bare amorphous HfO₂, recoil ejection of O from the surface, kick along the outward normal to the O atom, which has 3 O-Hf bonds to the surface and lies 1.21 Å below the highest atom, 1.19 nm² cell at 0 K, one trajectory after a recoil of 11.13 eV by r2SCAN molecular dynamics (remark: a learned potential made the glass) -> pull-back force on O at 59.83 fs 0.59 eV/Å, pull-back force on O at 77.35 fs 0.37 eV/Å
α-quartz SiO2(0001) with 9.7 geminal silanols per nm², reaction O-H* + Si2Cl6 → O-Si(SiCl3)Cl2* + HCl (first ligand exchange; SiCl3 = trichlorosilyl), 1.44 nm² cell by rev-vdW-DF2//r2SCAN+rVV10 (remark: r2SCAN+rVV10 missed its lab check on barriers; a higher saddle may lie on the way; the saddle covers only part of the step) -> activation energy with respect to the adsorbed reactant 0.96 eV, ΔE‡ measured from the infinitely separated reactants 0.53 eV, barrier for the back reaction of the adsorbed products 0.92 eV, overall energy barrier including desorption (largest rise from any state to a later one) 0.96 eV